Crystal, Method, Remark, Result
Al(CH3)F adsorbed on Ru(0001), rev-vdW-DF2, "some starts fell apart, so it may be short-lived", shortest bond from adsorbate Al to surface Ru 2.54 Å; shortest bond from adsorbate C to surface Ru 2.28 Å; Al-C bond length within the adsorbate 2.23 Å; longest C-H bond length within the adsorbate 1.11 Å; Al-F bond length within the adsorbate 1.66 Å
AlCl₃ adsorbed on the (100) facet of RuAl with Al as the terminating layer, rev-vdW-DF2, -, shortest bond from adsorbate Al to surface Ru 2.47 Å; shortest bond from adsorbate Al to surface Al 2.69 Å; shortest bond from adsorbate Cl to surface Al 2.40 Å; longest Al-Cl bond length within the adsorbate 2.31 Å